Compound, Method, Calculated density [g/cm^3], Energy relative to the most stable decomposition products [meV atom⁻¹], Crystal binding energy relative to isolated atoms [eV atom⁻¹]
ilmenite MgSnO3, DFT (r2SCAN), 5.62, 9, 5.01